Crystal	Symmetry	System	Method	Remark	Share of the mode's kinetic energy (on a Ga 2.39 Å from the defect's S, the 2nd highest in share of 3 such)	Share of the mode's kinetic energy (on a Ga 2.39 Å from the defect's S, the 3rd highest in share of 3 such)
zinc-blende GaAs	F-43m	S on As's site next to interstitial H, charge 0, C3v symmetry, local vibrational mode: the 3rd highest of 4, 2-fold degenerate	DFT-r2SCAN	may lie within the host's longitudinal optical band	0.04	0.04